Task: estimate the r2SCAN+SOC result for Ge substituting for As (8-fold site) in La2Ir4InAs3 (space group P-4m2) (1 in 12) (remark: doubtful: it includes the strain energy of another functional's geometry).
Answer: substitution energy 0.00 eV

Task: estimate the DFT (r2SCAN) result for SnSi5C6 (space group R3).
Answer: lattice constant a 5.466 Å and lattice constant c 15.53 Å

Q: What does DFT (r2SCAN) give for a SrMg₂PtIn(1 0 0) slab (space group I4mm) (13.1 Å thick)?
A: The surface energy is 0.83 J/m².

Q: What does DFT (r2SCAN) give for B4As3P (space group P63mc)?
A: The hole mass (harmonic mean over directions) is 0.297 m_e and the energy of mixing from BP and BAs in the P63mc structure is 5.860 meV/atom.

Q: What does DFT (r2SCAN) give for a (100)-oriented film of NiAu₅ (~13 Å thick ({100} of the parent tetragonal lattice))?
A: The work function is 5.06 eV.

Q: What does DFT-PBEsol give for a (110)-oriented film of MgSc₃Pd₂ (ca. 12 Å thick, outermost magnesium exchanged for cadmium)?
A: The density of states within about 0.2 eV of the Fermi level is 0.900 states/eV per atom.

Task: estimate the PET-OMat-S (machine-learned potential) result for Mn substituting for Pd (next to 8 Pd and 3 Te) in Pd8GaTe2 (space group P-1) (1 in 24).
Answer: substitution energy 0.28 eV

Q: What does DFT-PBEsol give for a substitutional Li impurity at the Si site (site 3 of 5) in 15R-SiC (1/35 substitution)?
A: The net spin moment of the cell is 3 μB and the largest spin moment on one atom is 0.321 μB.